crystal; case; functional; remark; segregation energy from a substitutional site in bulk TiSi2 (negative if bound) [eV]
W replacing Ti at the (131) twin boundary in C54-phase TiSi₂; substituting for Ti 2.6 Å from the boundary plane, one solute atom per 0.73 nm², with a the shortest axis and c the longest; r2SCAN meta-GGA; not checked against measurements; 0.32